Nd2Fe15Co2 (R-3m) / r2SCAN meta-GGA / density: 7.74 g/cm^3 / energy relative to competing phases: 111 meV atom⁻¹ / Fermi-level density of states: 0.64 per eV per atom
ordered PbTe0.5S0.5 (R-3m) / r2SCAN meta-GGA / net magnetization: 0.00 μB per atom
BiScTe3 (R3m) / HSE06 hybrid DFT / average volume per atom: 33.0 Å³/atom
SrCaTi2O6 (Cmcm) / r2SCAN with the gap of HSE06, with independent particles / thin-film extinction coefficient (k) at λ = 532 nm: 0.00 / film n at 532 nm: 2.34
Cd5OS4 (I-4m2) / r2SCAN+rVV10 / static relative permittivity: 9.7
InGaSnO5 (P2/m) / r2SCAN meta-GGA / r2SCAN Boltzmann-transport lattice thermal conductivity κl along the best-conducting direction at 300 K: 24.47 W/m-K / increase in κL from natural abundance to isotopically pure at 300 K in r2SCAN: 1.14 %
PbMn2O6 (P-31m) / r2SCAN+U, at 300 K with vibrations / V(300 K) from r2SCAN+U including phonons: 10.84 Å³/atom
dicalcium cuprate (Immm) / r2SCAN+U / density: 4.27 g/cm^3 / energy relative to competing phases: -4 meV atom⁻¹; vs experimental value: density 4.21 g/cm³ (single crystal, X-ray density)